N vacancy close to the Si(001)/Si2N2O interface, in the silicon, 0.2 Å away from interface 1 | DFT (r2SCAN) (remark: one site in one model; shallow levels aren't counted; the defect moves or rebonds away from this site) | equilibrium charge state at EF = E_VBM of Si 1 e | equilibrium charge state at EF = EC in Si -1 e
Ge on Si's site near the interface of HfO2/SiO2 on Si(001), 1.2 Å into the amorphous SiO2 from interface 2, the first interface of SiO2 with HfO2, at a site bonded to 4 O | TASK (remark: one site in one model; shallow levels aren't counted; includes a wider rearrangement of the stack) | equilibrium charge state at EF = E_VBM of Si 0.00 e | equilibrium charge state at EF = EC in Si -2 e
Al-for-Si substitution near the SiO2/Si(001) interface, in the silicon, 3.6 Å away from interface 1 | hybrid DFT (HSE06) (remark: one site in one model; shallow levels aren't counted) | equilibrium charge state at EF = E_VBM of Si 0.00 e | equilibrium charge state at EF = EC in Si -1 e
a Si vacancy near the interface of Si4O5N2 on Si(001), 1.0 Å into the Si from interface 1, at a site bonded to 1 O + 3 Si | HISS (remark: one site in one model; shallow levels aren't counted) | equilibrium charge state at EF = E_VBM of Si 1 e | equilibrium charge state at EF = EC in Si 0.00 e
silicon monovacancy near the interface of Si3N4 with the (111) face of silicon, 0.7 Å into Si from interface 1, site bonded to 1 N and 3 Si | HISS (remark: one site in one model; shallow levels aren't counted; a nearby site is lower; a lower state of another sort isn't counted; the defect moves or rebonds away from this site; includes a wider rearrangement of the stack) | equilibrium charge state at EF = E_VBM of Si 2 e | equilibrium charge state at EF = EC in Si -1 e
boron replacing a dangling-bond silicon atom back-bonded to three silicon atoms close to the Si(001)–Al2O3 interface, 0.9 Å below the upper Al2O3/Si(001) interface (interface 1), in the Si | HISS (remark: one site in one model; shallow levels aren't counted) | equilibrium charge state at EF = E_VBM of Si 0.00 e | equilibrium charge state at EF = EC in Si -1 e